DFT results

barium lanthanum tantalum oxide Ba2LaTaO6 (space group R-3), Hf replacing Ta (Hf_Ta), substitution level 1/4 by WC -> net spin moment of the cell 1 μB, largest spin moment on one atom 0.120 μB
cubic F3Y (space group No. 221), substitutional Mn impurity at the Y site, 1 of 8 replaced by r2SCAN -> net spin moment of the cell 4 μB, largest spin moment on one atom 3.820 μB
ZrSi2N4 (space group Pm), neutral N-site vacancy (V_N) (site 8 of 8), 28-atom simulation cell by r2SCAN (remark: doubtful) -> net spin moment of the cell 0.500 μB, largest spin moment on one atom 0.045 μB
MgGaAlO4 (space group Imma), Na substituting for Mg, 1 in 4 by PBE -> net spin moment of the cell 0.999 μB, largest spin moment on one atom 0.185 μB
layered Li2MnO3, Pt replacing Li (Pt_Li) (site 2 of 3), substitution level 1/12 by revPBE -> net spin moment of the cell 0.995 μB, largest spin moment on one atom 3.070 μB
SnO2 (space group P3121), Ga substituting for Sn, 16.7% Ga by PBE -> net spin moment of the cell 1 μB, largest spin moment on one atom 0.417 μB
Mg2TiSiO6 (space group R3), Bi replacing Si (Bi_Si), substitution level 1/4 by PBE -> net spin moment of the cell 1 μB, largest spin moment on one atom 0.171 μB
AlHf2VO8 (space group I-4), neutral Hf vacancy (site 1 of 2), 24-atom cell by PBE -> net spin moment of the cell 4 μB, largest spin moment on one atom 0.592 μB
barium magnesium selenide BaMgSe2 (space group R-3m), Bi replacing Se (Bi_Se), substitution level 1/14 by PBE -> net spin moment of the cell 0.998 μB, largest spin moment on one atom 0.276 μB
ZnSiN2 (space group R3m), neutral N vacancy (next to 1 Si), 28-atom cell by PBEsol+D3 -> net spin moment of the cell 1 μB, largest spin moment on one atom 0.141 μB
La3AgSiS7 (space group P63), P substituting for S (site 1 of 3), 7.14% P by PBEsol -> net spin moment of the cell 1 μB, largest spin moment on one atom 0.506 μB
scandium gallium aluminum oxide ScGa2AlO6 (space group R3), Sn replacing Ga (Sn_Ga) (site 2 of 2), substitution level 1/8 by PBEsol (remark: doubtful) -> net spin moment of the cell 0.480 μB, largest spin moment on one atom 0.160 μB
tungsten molybdenum sulfide WMo3S8 (space group Pmm2), Sb replacing S (Sb_S) (site 1 of 4), substitution level 1/16 by HSE03 (remark: doubtful) -> net spin moment of the cell 0.500 μB, largest spin moment on one atom 0.084 μB
SiO2 (space group C2), H replacing O (H_O) (site 3 of 5), substitution level 1/16 by LDA -> net spin moment of the cell 1 μB, largest spin moment on one atom 0.769 μB
potassium zinc phosphide K4ZnP2 (space group R-3m), Se replacing P (Se_P), substitution level 1/8 by HSE06 (remark: doubtful) -> net spin moment of the cell 1 μB
InAl2N3 (space group P63mc), neutral Al vacancy (site 1 of 2), 36-atom cell by PBE (remark: doubtful: the moment doesn't fit the electron count, so bands are partly filled on this k-mesh) -> net spin moment of the cell 2.838 μB, largest spin moment on one atom 0.581 μB
WMoSeTe3 (space group P-3m1), Bi replacing Te (Bi_Te) (site 2 of 3), substitution level 1/18 by optB88-vdW (remark: doubtful) -> net spin moment of the cell 0.224 μB, largest spin moment on one atom 0.050 μB
SbFeO3 (space group R3c), neutral Sb-site vacancy (V_Sb), 30-atom simulation cell by B3LYP (remark: doubtful) -> net spin moment of the cell 1 μB
2H-MoS2, Re replacing Mo (Re_Mo), substitution level 1/8 by LDA (remark: doubtful) -> net spin moment of the cell 0.001 μB, largest spin moment on one atom 0.000 μB
lithium tantalum niobium oxide Li2TaNbO6 (space group R3), neutral Li-site vacancy (V_Li) (site 2 of 2), 40-atom simulation cell by PBEsol -> net spin moment of the cell 0.998 μB, largest spin moment on one atom 0.057 μB
WMoS2Se2 (space group P-6m2), Sb replacing W (Sb_W), with 11.1% antimony by PBE+D3(BJ) (remark: doubtful: the moment doesn't fit the electron count, so bands are partly filled on this k-mesh) -> net spin moment of the cell 0.611 μB, largest spin moment on one atom 0.040 μB
scandium indium aluminum nitride ScInAl2N4 (space group Pm), Ge replacing N (Ge_N) (next to 3 Al and 1 In), substitution level 1/16 by PBE -> net spin moment of the cell 1 μB, largest spin moment on one atom 0.175 μB
Sr2LaRuO6 (space group R-3), Ca substituting for La, 1 in 4 by r2SCAN+D3(BJ) (remark: not the ground state; doubtful) -> net spin moment of the cell 11 μB
In2AlP2As (space group P3m1), Ge replacing Al (Ge_Al), substitution level 1/4 by r2SCAN (remark: doubtful: the moment doesn't fit the electron count, so bands are partly filled on this k-mesh) -> net spin moment of the cell 0.557 μB, largest spin moment on one atom 0.097 μB